Computed values

bare Ru(0001) versus amorphous SiO2 with 4.1 OH per nm², initial uptake of tricarbonyl(trimethylenemethane)ruthenium after the inhibitor 3-hexyne (100 Pa; a full layer wherever it stays), precursor at 10 Pa by transition-state theory on rev-vdW-DF2//r2SCAN+rVV10 (no better than guessing on published processes) (remark: this method missed its lab check on sticking probabilities; first steps on ideal surfaces, not a film's selectivity; one patch of a glass that a learned potential made; the reference surface relaxed to a lower form; the slab has a lower form; this approach missed its lab check on selectivity; uptake on Ru(0001) is rough) -> log10 of the uptake rate on Ru(0001) over that on SiO2 (150 °C) -16.4
bond scission in MoOI4* yielding MoOI3* + I* on hexagonal MoSi2(10-11) terminated by Si atoms by r2SCAN+rVV10//rev-vdW-DF2 (remark: this method puts whole depositions too far uphill; the surface itself rearranges) -> reaction energy (each species adsorbed separately) -1.12 eV
product complex (PC) for the ligand exchange IrF6(g) + AlH3(g) → IrHF5(g) + AlH2F(g), quartet spin state by ωB97M-V//ωB97X-D3(BJ) (remark: not checked against measurements; a structure keeps a stray imaginary mode; strong spin-orbit coupling is left out) -> enthalpy at 298 K relative to the separated reactants -503.4 kJ/mol
loss of one N atom from adsorbed CH3N to the W(110) surface, leaving CH3* and N* by harmonic transition-state theory on rev-vdW-DF2 (remark: this method missed its lab check on barriers) -> log10 of the forward rate constant in s⁻¹ (200 °C) -2.7, log10 of the forward rate constant in s⁻¹ (300 °C) 0.1, log10 of the forward rate constant in s⁻¹ (400 °C) 2.1, log10 of the backward rate constant in s⁻¹ (300 °C, per site at unit coverages) -5.1
C2H6/Rh(211) adsorption system by optB88-vdW//rev-vdW-DF2 (remark: the same calculation in rev-vdW-DF2 missed its lab check on binding energies) -> harmonic free energy of adsorption at 10 Pa (200 °C) 0.58 eV, harmonic free energy of adsorption at 10 Pa (300 °C) 0.78 eV, harmonic free energy of adsorption at 10 Pa (400 °C) 0.98 eV
atomic N on the Ru(10-10) surface, 1.4 N atoms/nm², most stable site by rev-vdW-DF2 (remark: this method missed its lab check on pure metals) -> adsorption energy (N taken from gaseous NH3 minus 3/2 H2, negative if exothermic) 0.10 eV
OH- and H-passivated Si(100)-(2×1) with one of each on every dimer and the OH groups lined up on a single side of the row, reaction OH* + BuSH → SBu* + H2O (BuSH = butanethiol), surface cell area 1.18 nm², p = 10 Pa by transition-state theory on rev-vdW-DF2//r2SCAN+rVV10 (remark: this method missed its lab check on sticking probabilities) -> Arrhenius activation energy of the reaction from the adsorbed state (250 °C) 1.00 eV, log10 of the rate constant of the reaction from the adsorbed state in s⁻¹ (250 °C) 2.3, log10 of the reverse rate constant in s⁻¹ (250 °C) 3.1, log10 of the reaction probability per collision (250 °C) -10.4
deprotonation of [Sb(OH)5(H2O)] to [Sb(OH)6]⁻ and H⁺ in aqueous solution by PBE0-D3(BJ)/SMD//B3LYP-D4 with no outer waters and a literature proton hydration energy (remark: the same calculation in ωB97M-V/SMD missed its lab check; the method's mean absolute error on like measurements is 4.1 log units) -> pKa at 25 °C 2.6
V_O filled by two H in amorphous In-Ga-Zn-O, In:Ga:Zn = 2:3:1 by HISS (remark: a learned potential made the glass; not checked against measurements) -> standard deviation over sites of the reaction energy per H of filling the vacancy from H2 gas (charge 0 when empty and 0 when filled, Fermi level at the conduction band minimum) 0.20 eV, standard deviation over sites of the reaction energy per H of filling the vacancy from H2 gas (charge +2 when empty and 0 when filled, Fermi level at the conduction band minimum) 0.45 eV
aqueous [Cu(CN)2(H2O)2]⁻, roughly seesaw, singlet, ligand bound by 2 C; ligand, in any protonation state: cyanide by B3LYP-D4/C-PCM with no outer waters -> highest harmonic wavenumber 3847 cm-1
gaseous Rh(hfac)(CO)⁺, doublet, cation of: carbonyl(hexafluoroacetylacetonato)rhodium by ωB97X-D3(BJ) -> Hirshfeld charge on the Rh atom 0.73 e, Hirshfeld charge on the hexafluoroacetylacetonato ligand 0.06 e, Hirshfeld charge on the carbonyl ligand 0.22 e, Hirshfeld spin population on the Rh atom 0.97, Hirshfeld spin population on the hexafluoroacetylacetonato ligand 0.02, Hirshfeld spin population on the carbonyl ligand 0.00
CH2CHCH2/Co(0001), surface cell area 0.85 nm² by rev-vdW-DF2 -> work function (4.7 per nm²) 3.63 eV, mean Bader charge per adsorbate (4.7 per nm²) -0.52 e, work function (5.9 per nm²) 3.89 eV, mean Bader charge per adsorbate (5.9 per nm²) -0.43 e
ZrAl in Cmcm, No. 63, missing aluminum atom (V_Al) by PBEsol + transition-state theory with r2SCAN vibrations (remark: the same calculation in r2SCAN missed its lab check on diffusion in compounds) -> log10 of the defect's own diffusion coefficient in cm²/s at 300 °C (along a) -18.0
dissociation of adsorbed AlH(CH3)Cl into adsorbed AlH(CH3) and Cl on the Al/Ni-terminated NiAl(110) surface by harmonic transition-state theory on optB88-vdW//rev-vdW-DF2 (remark: the same calculation in rev-vdW-DF2 missed its lab check on barriers) -> log10 of the forward rate constant in s⁻¹ (200 °C) 6.4, log10 of the forward rate constant in s⁻¹ (300 °C) 7.5, log10 of the forward rate constant in s⁻¹ (400 °C) 8.3, log10 of the backward rate constant in s⁻¹ (300 °C, per site at unit coverages) 11.2, log10 of the reaction probability per collision from the gas (300 °C) 0.0
amorphous InGaZnO4 with 6.9 OH per nm², surface Ga atom (bonded to 4 O, and to Cl of the adsorbate; 2.0 Å below the adsorbate-free surface's top heavy atom) beside reacted SiCl4 (split into Cl3Si (on O) and Cl (on Ga)), coverage 0.86 per nm² by HSE06 ΔSCF on r2SCAN+rVV10 geometries (remark: its lab check passed, but had no case like this; one small patch, and a learned potential made the glass; the surface is metastable, as it has a lower form; other products may be lower) -> core-level Ga 2p3/2 binding-energy shift (relative to the substrate's own line) 0.26 eV
zinc-blende InP in F-43m, interstitial P, charge +2, spin 1/2, about C3v symmetry, nucleus: P with 1 P at 2.34 Å and 4 In at 2.63 to 2.75 Å, 2.34 Å from the atom with the most spin, mean of 3 alike by r2SCAN on HSE06 geometries (remark: this charge is never the stable one) -> net spin on the atom (in its Voronoi cell) 0.082 electrons
wurtzite GaN in P63mc, Al on Ga's site next to interstitial N, charge -1, C1 symmetry, local vibrational mode: the highest of 8 by PBEsol at r2SCAN's lattice -> harmonic wavenumber 1064 cm-1
the first transition state in the aqueous cleavage of the Si-O bond of Si(OSi(OH)3)(OH)2-OSi(OH)3 (a cluster model of SiO2) by acid hydrolysis with H3O⁺, 3 further explicit waters, etchant at 1 mol/L, associative path; at this point: Si-O forms by B3LYP-D4/C-PCM -> Si-O distance (bond to the leaving group) 1.703 Å, magnitude of the imaginary frequency 122 cm-1, Si-O distance (forming bond) 2.318 Å, angle between the forming bond and the bond to the leaving group 178 degrees
the gas-phase dissociative electron attachment e⁻ + BHFCl → BHF + Cl⁻ by r2SCAN-D4//ωB97X-D3(BJ) (remark: not checked against measurements) -> thermochemical threshold energy at 0 K 1.65 eV
NH2-functionalized (101) face of α-cristobalite SiO2 (4.9 groups/nm²), band of the skeletal bend at N bonded to two C and Hf (mixed with the skeletal bend at Hf bonded to five N; the higher in wavenumber of 2 such; 2 modes per cell) at the reacting site after the step N-H* + Hf(NEtMe)4 → N-Hf(NEtMe)3* + HNEtMe, cell area 1.6 nm² by rev-vdW-DF2 (remark: not checked against measurements; one of several forms of this termination; the product may have lower forms) -> infrared intensity (per cell, field normal to the surface) 12 km/mol
the aqueous equilibrium [Rh(OH)(H2O)5]²⁺ ⇌ [Rh(OH)2(H2O)4]⁺ + H⁺ by PBE0-D3(BJ)/SMD//B3LYP-D4 with no outer waters and a literature proton hydration energy (remark: the same calculation in ωB97M-V/SMD missed its lab check; the method's mean absolute error on like measurements is 4.1 log units) -> pKa at 25 °C 1.6
gaseous Ir(Me-amd)(C2H4)2, name: (N,N'-dimethylacetamidinato)bis(ethylene)iridium by ωB97M-V without VV10//ωB97X-D3(BJ) (remark: not checked against measurements) -> mean static electronic polarizability 22.7 Å³
scission of surface-bound Al(CH3)2F into surface-bound Al(CH3)F and CH3 on the Al/Ir termination of IrAl(110) by rev-vdW-DF2 -> Al-C distance in the transition state (breaking bond) 3.60 Å, magnitude of the transition state's imaginary frequency (rigid slab) 140 cm-1, net Bader charge on the adsorbate in the transition state 0.10 e, zero-point correction to the forward barrier -0.08 eV
scission of surface-bound Ti(HCl)NCl3 into surface-bound TiNCl3 and HCl on the N/Ti termination of TiN(100) by optB88-vdW//rev-vdW-DF2 (remark: the same calculation in rev-vdW-DF2 missed its lab check; freeing the products takes more than this barrier; only an estimate, as no saddle converged; a reactant or product has no intact minimum) -> activation barrier from the adsorbed reactant 0.21 eV